Crystal  Space group  System  Functional  Remark  Zn 2p core-level binding energy shift from the defect-free crystal [eV]
indium gallium zinc oxide (InGaZnO4)  P2/m  H interstitial neighboring the O self-interstitial, Ga and Zn ordered in rows, charge +1, on the O site with 1 Ga at 1.94 Å and 3 In at 2.21 to 2.23 Å, atom: Zn with 4 O at 1.91 to 1.99 Å, 3.6 Å from the defect  PBEsol ΔSCF on r2SCAN geometries  such values missed their lab check, which had only other elements  0.58